Simulation summary

amorphous indium-gallium oxide (1:5 In:Ga), Ga atom (bonded to 4 O; 2.72 Å from the defect) at interstitial H (charge +1; as a hydroxyl; nearest metals Ga at 2.3 Å, In at 2.6 Å, Ga at 2.7 Å, In at 2.9 Å and In at 2.9 Å) by HSE06 on r2SCAN geometries (remark: such values missed their lab check; a learned potential made the glass; the sign means little, as η is near 1) -> C_Q (e²qQ/h) of ⁷¹Ga 24.3 MHz
silicon dangling bond with two N neighbors and one O neighbor, near the interface between Si(001) and Si₄O₅N₂, 1.9 Å into the amorphous Si4O5N2 from interface 1, total charge 0, reaction: Si• + H2S → Si-SH + H by HISS (remark: one path at one site in one model; not checked against measurements) -> formation energy of the initial state from the neutral dangling bond and gas-phase H₂S 0.04 eV, apparent activation energy relative to the separated neutral dangling bond and gas-phase H₂S 0.71 eV, ΔEFS vs. DB⁰ + H₂S(g) 0.62 eV
GaAlSb2 in P-4m2, Br on Sb's site, an ordered alloy, with the pure elements as reservoirs by rev-vdW-DF2 with HSE06 band edges (remark: not checked against measurements) -> E_form (EF at midgap) 0.72 eV, equilibrium charge state for a mid-gap Fermi level 2 e
amorphous HfO2 with 6.7 OH per nm², N atom (bonded to 2 H and C, and to Hf of the surface) of intact adsorbed MeNH2, coverage 0.84 per nm² by PBEsol ΔSCF on r2SCAN+rVV10 geometries (remark: not checked against measurements; one small patch, and a learned potential made the glass) -> core-level N 1s binding-energy shift (relative to N bonded to 2 H and C in gaseous MeNH2) -0.29 eV
the reaction W(CH3)6* → W(CH3)5* + CH3* on Si-terminated tetragonal WSi2(112) precovered with 14.5 Si per nm², 1.24 nm² cell by optB88-vdW//rev-vdW-DF2 (remark: the same calculation in rev-vdW-DF2 missed its lab check on clean surfaces' barriers; an adsorbed state may be short-lived; the search may have missed a lower arrangement of the layer) -> activation barrier relative to the adsorbed reactant 0.71 eV
gas-phase proton-transfer reaction Sc(OH)₂Cl + H₂O → Sc(OH)₃ + HCl by collision-limit rate theory on r2SCAN-D4//ωB97X-D3(BJ) (remark: the same calculation in ωB97M-V missed its lab check on rates; no saddle was found, and the real rate may be far lower; a structure keeps a stray imaginary mode) -> log10 of the upper-bound bimolecular rate constant in cm³/(molecule·s) at 100 °C (high-pressure limit) -16.8, log10 of the upper-bound bimolecular rate constant in cm³/(molecule·s) at 200 °C (high-pressure limit) -15.2, log10 of the upper-bound bimolecular rate constant in cm³/(molecule·s) at 300 °C (high-pressure limit) -14.1, log10 of the upper-bound bimolecular rate constant in cm³/(molecule·s) at 400 °C (high-pressure limit) -13.4
a-HfO₂ on a-InGaZn₄O₇, Zn atom (bonded to 4 O at 1.93 to 2.03 Å; 2.7 Å from the defect's centre; 0.3 Å into the amorphous HfO2 from the interface) at an O vacancy (charge +2; 2.0 Å into the amorphous InGaZn4O7 from the interface) in a stack by r2SCAN ΔSCF on HSE06 geometries (remark: atoms' shifts narrowly missed their lab check; one small model of the interface; includes a wider rearrangement of the stack; atoms move off their sites; includes this model's interface dipole) -> Zn 2p binding energy shift relative to the average inside the defect-free amorphous InGaZn₄O₇ 0.31 eV
aqueous conversion of [Mo(C2O4)(OH)2(H2O)2] (octahedral, triplet, ligand bound by 2 carboxyl O) to [MoO(C2O4)(H2O)3] (octahedral, singlet, ligand bound by 2 carboxyl O), balanced by liquid water; ligand, in any protonation state: oxalate by ωB97M-V/SMD//B3LYP-D4 with 12 explicit outer waters and a learned potential's vibrations (remark: not checked against measurements; unsure by about 10 kJ/mol) -> standard Gibbs free energy change at 25 °C 13.0 kJ/mol